Simulation summary

Formula; System; Method; Remark; e²qQ/h (⁹¹Zr) [MHz]; Local spin population from Voronoi analysis [electrons]
monoclinic zirconia; pair made of an oxygen vacancy and calcium incorporated on the zirconium sublattice, charge +1, spin 1/2, on the O site with 3 Zr at a mean 2.09 Å, about C1 symmetry, nucleus: Zr with 7 O at 2.03 to 2.27 Å, 2.15 Å from the atom with the most spin; r²SCAN on HSE06 geometries; this charge is never the stable one; -14.1; -0.014